DFT results

formula  measured  functional  remark  result
ZrSi2 on GaP(110)  -  r²SCAN with HSE06 band edges  this method failed a lab check: a barrier's change between two contacts on one III–V crystal; this method failed a lab check: a barrier's change between two nitrides or other such compounds on Si or Ge  n-type Schottky barrier 1.17 eV; p-type Schottky barrier 1.06 eV
P6/mmm LaZn5(11-21) on Fm-3m LaP(100)  -  r²SCAN+rVV10 with HSE06 band edges  this method failed a lab check: a barrier's change between two metals on one substrate  n-type Schottky barrier -0.43 eV; p-type Schottky barrier 0.50 eV
Ca(111)/Li₂SiO₃(100)  -  r²SCAN+rVV10 with HSE06 band edges  -  n-type Schottky barrier 1.30 eV
TiB₂ on top of AlGaN₂(0001)  -  r²SCAN with HSE06 band edges  this method failed its lab check  n-type Schottky barrier 2.40 eV; p-type Schottky barrier 1.79 eV
Nb₃Ir on top of H-terminated diamond(001)  -  r²SCAN with HSE06 band edges  this method failed its lab check  n-type Schottky barrier 4.56 eV; p-type Schottky barrier 0.74 eV
P63/mmc Ti2AlC(0001) on Fm-3m MgO(100)  -  r²SCAN+rVV10 with HSE06 band edges  this method failed a lab check: a barrier's change between two metals on one substrate  n-type Schottky barrier 2.32 eV; p-type Schottky barrier 4.37 eV
TiAl(101) [P4/mmm]/MoTe₂(0001) [P6₃/mmc] contact  -  r²SCAN+rVV10 with HSE06 band edges  this method failed a lab check: a barrier's change between two metals on one substrate  n-type Schottky barrier 0.34 eV; p-type Schottky barrier 0.87 eV
W(110) [Im-3m]/ZnSiAs₂(110) [I-42d] contact  -  r²SCAN+rVV10 with HSE06 band edges  this method failed a lab check: a barrier's change between two metals on one substrate  n-type Schottky barrier 0.73 eV; p-type Schottky barrier 0.97 eV
Tm on top of β-Ga₂O₃(100)  -  r²SCAN with HSE06 band edges  this method failed its lab check; 4f levels left out  n-type Schottky barrier -0.12 eV; p-type Schottky barrier 4.31 eV
Ir on top of ZnO(0001)  Ir on ZnO: Schottky barrier for electrons = 0.54 eV ((0001) face, Zn-terminated, n-type)  r²SCAN with HSE06 band edges  this method failed its lab check  n-type Schottky barrier 1.26 eV; p-type Schottky barrier 1.23 eV
TiCu on GaP(001)  -  r²SCAN with HSE06 band edges  this method failed its lab check  n-type Schottky barrier 1.02 eV; p-type Schottky barrier 1.21 eV
PrMg(110) [Pm-3m]/Si₃N₄(10-10) [P31c] contact  -  r²SCAN+rVV10 with HSE06 band edges  this method failed a lab check: a barrier's change between two metals on one substrate; 4f levels left out  n-type Schottky barrier 3.83 eV; p-type Schottky barrier 2.32 eV
LaPd3 on diamond(001)  -  r²SCAN with HSE06 band edges  this method failed its lab check  n-type Schottky barrier 4.16 eV; p-type Schottky barrier 1.14 eV
TiIr on In2AsP(001)  -  r²SCAN with HSE06 band edges  this method failed its lab check  n-type Schottky barrier -0.27 eV; p-type Schottky barrier 1.02 eV
Ra(100) [Im-3m]/BaTiF₆(10-10) [R-3m] contact  -  r²SCAN+rVV10 with HSE06 band edges  this method failed a lab check: a barrier's change between two metals on one substrate  n-type Schottky barrier 0.30 eV; p-type Schottky barrier 6.34 eV
a-Y₀.₇Hf₀.₃O₁.₂N₀.₃ in contact with GaN  -  r²SCAN with hybrid band edges  a learned potential made the glass; this method failed a lab check: barrier for electrons  conduction band offset ΔEc (positive if lower in GaN) 1.278 eV
VB(111) [Cmcm]/Ca₂SiO₄(100) [Pnma] contact  -  r²SCAN+rVV10 with HSE06 band edges  this method failed a lab check: a barrier's change between two metals on one substrate  n-type Schottky barrier 2.44 eV; p-type Schottky barrier 3.49 eV
Mo(110) on Ta3N5(110) (pseudobrookite structure)  -  r²SCAN+rVV10 with HSE06 band edges  -  n-type Schottky barrier 0.28 eV
PtSb(10-10) [P6₃/mmc]/Cu₂ZnSiTe₄(001) [I-42m] contact  -  r²SCAN+rVV10 with HSE06 band edges  this method failed a lab check: a barrier's change between two metals on one substrate  n-type Schottky barrier 0.73 eV; p-type Schottky barrier 0.15 eV
Pt₂Ge on top of 3C-SiC(001)  -  r²SCAN with HSE06 band edges  this method failed its lab check  n-type Schottky barrier 0.74 eV; p-type Schottky barrier 1.48 eV
Y₃Ge₄(001) [Cmcm]/Ge(111) [Fd-3m] contact  -  r²SCAN+rVV10 with HSE06 band edges  this method failed a lab check: a barrier's change between two metals on one substrate  n-type Schottky barrier 0.40 eV; p-type Schottky barrier 0.27 eV
WB on top of GaAs(001)  -  r²SCAN with HSE06 band edges  this method failed its lab check  n-type Schottky barrier 0.87 eV; p-type Schottky barrier 0.35 eV
P6/mmm TiB2(0001) on R-3c CaCO3(0001)  -  r²SCAN+rVV10 with HSE06 band edges  this method failed a lab check: a barrier's change between two metals on one substrate  n-type Schottky barrier 1.72 eV; p-type Schottky barrier 5.41 eV
WSSe monolayer (S side down)/Ni(100)  -  r²SCAN+rVV10 with HSE06 band edges  this method failed a lab check: a barrier's change between two contacts, against spectra  n-type Schottky barrier 0.701 eV; p-type Schottky barrier 1.229 eV